| crystal | space group | case | theory | remark | result |
|---|---|---|---|---|---|
| zinc-blende GeSi | #216 | Ni_i, atomically ordered alloy, defect with charge q = 0 | r²SCAN | such values missed their lab check; one k-point can split like atoms by about 0.3 eV | Ge 2p core-electron binding energy shift ΔCEBE referenced to defect-free bulk (initial-state model, mean of 3 atoms at a distance of 2.4 Å from the defect centre) -0.01 eV; Ge 2p core-electron binding energy shift ΔCEBE referenced to defect-free bulk (initial-state model, mean of 3 atoms at a distance of 3.4 Å from the defect centre) -0.02 eV; initial-state Ge 2p core-level shift ΔEB with respect to the perfect crystal for the atom at 3.9 Å from the defect centre 0.02 eV; Ge 2p core-electron binding energy shift ΔCEBE referenced to defect-free bulk (initial-state model, mean of 3 atoms at a distance of 4.6 Å from the defect centre) 0.05 eV |
| alpha-quartz GeO2 | P3121 | vacancy of O, charge 0 | r²SCAN | such values missed their lab check | initial-state Ge 2p core-level shift ΔEB with respect to the perfect crystal for the atom at 3.5 Å from the defect centre 0.05 eV; initial-state Ge 2p core-level shift ΔEB with respect to the perfect crystal for the atom at 3.6 Å from the defect centre 0.01 eV; initial-state O 1s core-level shift ΔEB with respect to the perfect crystal for the atom at 3.6 Å from the defect centre 0.00 eV; initial-state O 1s core-level shift ΔEB with respect to the perfect crystal for the atom at 5.2 Å from the defect centre 0.09 eV; initial-state O 1s core-level shift ΔEB with respect to the perfect crystal for the atom at 5.4 Å from the defect centre -0.08 eV |
| germanium-I | - | In_Ge, expt. lattice, Q = -1 | r²SCAN | such values missed their lab check; one k-point can split like atoms by about 0.3 eV | Ge 2p core-electron binding energy shift ΔCEBE referenced to defect-free bulk (initial-state model, mean of 4 atoms at a distance of 2.6 Å from the defect centre) -0.67 eV; Ge 2p core-electron binding energy shift ΔCEBE referenced to defect-free bulk (initial-state model, mean of 11 atoms at a distance of 4.0 Å from the defect centre) -0.25 eV |